Cu2ZrSe3 (C2/m) by r2SCAN+rVV10 => Wulff-averaged surface energy 0.53 J m⁻², area fraction of the dominant facet family in the Wulff shape 37 %, equilibrium crystal shape (ECS) flatness 1.487, elongation of the equilibrium crystal shape 1.3, equilibrium morphology sphericity 0.86, formation energy of a 5 nm nanoparticle -0.784 eV atom⁻¹
HfGe2O6 (C2/c) by hybrid DFT (HSE06) => calculated smallest direct band-gap energy E_g,dir 6.04 eV
KPt4Ge2 (P42/mnm), (201) surface by r2SCAN+rVV10 => work function φ 3.36 eV
Cu2CdGeSe2S2 (C2) by hybrid DFT (HSE06) => ΔH_f -0.50 eV atom⁻¹
ordered Zr1.75Ti0.25MoO12P2 (P1) by hybrid DFT (HSE06) => cell volume per atom 15.5 Å³/atom
pyrochlore Hg2Ni2OF6, element: Ni by r2SCAN+U+V (U and V by linear response) => highest r2SCAN+U+V on-site magnetic moment 1.76 μ_B
RhPdB(010) slab (Fdd2), slab: large by RPBE => OH adsorption energy using the revised PBE functional of Hammer, Hansen and Nørskov -0.79 eV
NaAgTe(112) slab (Pnma) by r2SCAN+rVV10 => surface energy σ 0.49 J m⁻²
Sc2Se2S (C2/m) by r2SCAN+rVV10 => ΔH_f -2.05 eV atom⁻¹
TiGeO4 (Cmmm), ion: Cu, by: interstitial, directions: 1 by a search for hops corrected in HSE06 (with a learned potential, which alone relaxed some or all structures) (remark: here with no correction for the supercell's size) => E_m (Cu_i, lowest-barrier path, HSE06) 0.191 eV
Cd2TiO4 (Fd-3m) by DFT (r2SCAN) => net magnetization 0.00 Bohr magnetons per atom
cubic BN, C dopant on a N site (CN) by r2SCAN, against HSE06's band edges => depth of the defect's deepest level from the nearer band edge 1.31 eV, acceptor CTL w.r.t. VBM 1.31 eV, defect capture barrier E_b (classical) 4.23 eV, acceptor PL peak energy 3.68 eV
CoOsAl2 (P4/mmm) by DFT (r2SCAN) => largest atomic magnetic moment 0.76 μ_B, net magnetization 0.00 T, spin polarization ratio at the Fermi energy (absolute value) 0.00 %, energy gain of the FM state over the most stable alternative spin configuration -23 meV per magnetic atom
La4AuGe3(001) slab (Pmm2) by DFT (r2SCAN) => surface energy σ 0.66 J m⁻²
SrCd2As2 (P-3m1) by r2SCAN+rVV10 => net magnetization 0.00 Bohr magnetons per atom
4H-Ge (P63/mmc), S on Ge's site by the study of a defect in HSE06 (with r2SCAN's lattice and size correction) => depth of the defect donor level from the conduction band edge (HSE06 hybrid functional) 0.25 eV, deepest defect level from the nearest band edge (HSE06) 0.25 eV
Tl3PbBi(201) slab (C2/m) by r2SCAN+rVV10 => work function φ 3.71 eV
ordered Mg0.2Cd0.8Se (I-4) by hybrid DFT (HSE06) => calculated smallest direct band-gap energy E_g,dir 1.94 eV
CoSbS (Pbca), neutral Sb vacancy by r2SCAN+rVV10 => net magnetic moment of the vacancy supercell relative to the pristine supercell 1.03 μ_B
Sr2InGe(10-2) slab (P21/m) by DFT (r2SCAN) => surface energy σ 0.60 J m⁻²
AlGe2Bi (I-42d) by r2SCAN+rVV10 => elongation of the equilibrium crystal shape 1, equilibrium crystal shape (ECS) flatness 1.02, area fraction of the dominant facet family in the Wulff shape 39 %, Wulff-averaged surface energy 0.758 J m⁻², formation energy of a 5 nm nanoparticle 0.296 eV atom⁻¹, equilibrium morphology sphericity 0.95
MnCoB3 (Cmcm) by DFT (r2SCAN) => modulus of elasticity in shear 165 GPa, Young's modulus E 404 GPa
chekhovichite (Bi2Te2O5(TeO3)2) by r2SCAN, without spin-orbit coupling, over all directions => conduction-band effective mass 1.60 m0
Sc2SeS2 (Immm) by hybrid DFT (HSE06) => ΔH_f -2.06 eV atom⁻¹
NaGdMgWO6 (P21) by r2SCAN+U => B_0 139 GPa
MgNiO2 (P4/mmm), neutral Ni vacancy by r2SCAN+U => net magnetic moment of the vacancy supercell relative to the pristine supercell 0.00 μ_B
Ba3Ta2O8 (R-3m) by DFT (r2SCAN) => ε_∞ (r2SCAN) 3.46
CaCoAsH (P4/nmm) by DFT (r2SCAN) => formation energy of the most stable exchange antisite pair 4.16 eV
zircon LuVO4 by DFT (r2SCAN) => ε_∞ (r2SCAN) 4.14
Cd2Nb2O7 (Fd-3m) by r2SCAN+rVV10 => modulus of elasticity in shear 87 GPa, Young's modulus E 223 GPa
LiSrAgSiS4 (I-4) by DFT (r2SCAN) => calculated band gap 2.34 eV
NiVTe2 (P-3m1) by r2SCAN+rVV10 (remark: the magnetic order is undecided) => net magnetization 0.00 Bohr magnetons per atom